DFT results

[one-shot HSE06 on r2SCAN+rVV10 orbitals and geometries] 5-cation-layer free-standing (111) slab of cubic P-43m HfO2, with 4 adsorbed H2O per face in a 44 Å² surface unit cell (remark: not checked against measurements; the film left that phase as it relaxed, and what it became depends on the search): surface excess energy per unit area relative to the parent crystal and gaseous H2O at 0 K, averaged over both sides = -0.447 J/m2, E_rel w.r.t. monoclinic P21/c bulk and H2O(g) at 0 K = 61.0 meV per cation
[PBEsol on r2SCAN+rVV10 geometries] free-standing (111) slab of polar orthorhombic (Pca21) ZrO2 with 2 cation layers, polar axis [001], substitutions of 2 F for one O, 4 per side per 46 Å², surfaces named by the polarization before relaxation (remark: not checked against measurements; the film left that phase as it relaxed, and what it became depends on the search; the phase may yet survive in DFT): area-normalized excess energy ΔE/2A (average of both faces, relative to the crystal and free HF and H2O at 0 K) = -0.976 J/m2, relative energy ΔE with the bulk m-phase (P21/c) and isolated HF and H2O at 0 K as reference states = -644.4 meV per cation, ΔE per O → 2 F exchange vs. the bare slab (HF in, H2O out, negative if favorable) = -1.533 eV, vacuum level difference between the polar faces (positive minus negative) = 0.39 eV